KAgH3 (No. 139)
functional: HSEsol
cell volume per atom: 13 A^3/atom

Na4Au2I5Cl (No. 12)
functional: SevenNet-l3i5 (machine-learned potential)
cell volume per atom: 32 A^3/atom